First-principles data

Calculations on a neutral In-on-La antisite in LaInO [P4/nmm] (24-atom cell, from the pure elements) with AM05 (remark: doubtful: it includes the strain energy of another functional's geometry) yield an energy of formation of 4.22 eV.